{"formula": "reaction Ru(dmbd)(CO)3* → Ru(CO)3* + dmbd* on Ru(10-15) precovered with 1.2 dmbd per nm²", "case": "1.69 nm² cell, dmbd: 2,3-dimethylbutadiene", "xc": "harmonic transition-state theory on RPBE//rev-vdW-DF2", "remark": "an adsorbed state may be short-lived; may be too fast, as any rise to the separated fragments isn't counted", "log10(k_f/s⁻¹) at 200 °C": 7.2, "log10(k_f/s⁻¹) at 300 °C": 8.1, "log10(k_f/s⁻¹) at 400 °C": 8.7}
{"formula": "the reaction NiCp(NO)* → Ni(Cp)* + NO* on Ni-terminated δ-Ni2Si(100) (axes b < a < c) precovered with 22.9 Ni per nm²", "case": "1.05 nm² cell", "xc": "harmonic transition-state theory on r²SCAN+rVV10//rev-vdW-DF2", "remark": "the same calculation in rev-vdW-DF2 missed its lab check on clean surfaces' barriers; may include the slab's own magnetism; the barrier may be too high, as the path starts above the reactants' lowest state; the program warned about an electronic state; only an estimate, as no saddle converged; may be too fast, as any rise to the separated fragments isn't counted", "log10(k_f/s⁻¹) at 200 °C": 7.2, "log10(k_f/s⁻¹) at 300 °C": 8.3, "log10(k_f/s⁻¹) at 400 °C": 9.1}
{"formula": "CH₃C(CH₂)NCHCHN* → CH₂C(CH₂)NCHCHN* + H* on the Al-terminated NiAl(100) surface", "xc": "harmonic transition-state theory on rev-vdW-DF2", "remark": "this method missed its lab check on barriers", "log10(k_f/s⁻¹) at 200 °C": 2.6, "log10(k_f/s⁻¹) at 300 °C": 4.3, "log10(k_f/s⁻¹) at 400 °C": 5.6, "log10 of the reverse rate constant in s⁻¹ at 300 °C, per site at unit coverages": -0.3}
{"formula": "dissociation of Ir(acac)3* into Ir(acac)2* and acac* on Ir(211) with 4.4 preadsorbed Al atoms per nm²", "case": "1.82 nm² cell, acac: acetylacetonate", "xc": "harmonic transition-state theory on rev-vdW-DF2", "remark": "this method missed its lab check on clean surfaces' barriers; DFT didn't follow the whole path; may be too fast, as any rise to the separated fragments isn't counted", "log10(k_f/s⁻¹) at 200 °C": 4.8, "log10(k_f/s⁻¹) at 300 °C": 6.7, "log10(k_f/s⁻¹) at 400 °C": 8.1, "log10 of the fraction of gas-phase collisions with the surface that lead to reaction at 300 °C": 0.0}
{"formula": "the reaction acac* → CH3CCHC(CH3)O* + O* on Co/Si-terminated CoSi2(110)", "case": "acac: acetylacetonate", "xc": "harmonic transition-state theory on rev-vdW-DF2", "remark": "this method missed its lab check on barriers", "log10(k_f/s⁻¹) at 200 °C": 7.5, "log10(k_f/s⁻¹) at 300 °C": 8.5, "log10(k_f/s⁻¹) at 400 °C": 9.2, "log10 of the reverse rate constant in s⁻¹ at 300 °C, per site at unit coverages": -2.9}
{"formula": "decomposition CH₃C(C)CH* → CH₃CC* + CH* on θ-CuAl₂(101) with Al/Cu termination", "xc": "harmonic transition-state theory on r²SCAN+rVV10//rev-vdW-DF2", "remark": "the same calculation in rev-vdW-DF2 missed its lab check on barriers", "log10(k_f/s⁻¹) at 200 °C": -3.5, "log10(k_f/s⁻¹) at 300 °C": -0.7, "log10(k_f/s⁻¹) at 400 °C": 1.3, "log10 of the reverse rate constant in s⁻¹ at 300 °C, per site at unit coverages": 6.9}
{"formula": "reaction Ru(acac)2(CO)2* → Ru(CH3C(O)CC(CH3)O)(acac)(CO)2* + H* on Al-terminated RuAl(100) precovered with 14.9 Al per nm²", "case": "1.61 nm² cell, acac: acetylacetonate", "xc": "harmonic transition-state theory on optB88-vdW//rev-vdW-DF2", "remark": "the same calculation in rev-vdW-DF2 missed its lab check on clean surfaces' barriers; the program warned about an electronic state; an adsorbed state may be short-lived; the layer is metastable; may be too fast, as any rise to the separated fragments isn't counted", "log10(k_f/s⁻¹) at 200 °C": -3.2, "log10(k_f/s⁻¹) at 300 °C": -0.4, "log10(k_f/s⁻¹) at 400 °C": 1.6}
{"formula": "the reaction N2H4* → NH2NH* + H* on Rh(211) precovered with 1.7 (MeCp) per nm²", "case": "1.78 nm² cell", "xc": "harmonic transition-state theory on RPBE//rev-vdW-DF2", "remark": "the layer has a lower arrangement that the search missed", "log10(k_f/s⁻¹) at 200 °C": 6.7, "log10(k_f/s⁻¹) at 300 °C": 7.8, "log10(k_f/s⁻¹) at 400 °C": 8.7, "log10 of the reverse rate constant in s⁻¹ at 300 °C, per site at unit coverages": 2.4}